First-principles data

Crystal; Symmetry; Theory; Remark; Energy relative to the composition-weighted average of ZnSe and ZnO in their F-43m forms [meV atom⁻¹]
Zn2SeO; P-4m2; PET-OMAD-S (machine-learned potential); doubtful: the cell and its end members may not have kept one structure; 150.1
Zn4SeO3; P-43m; rSCAN; doubtful: it includes the strain energy of another functional's geometry; 147.1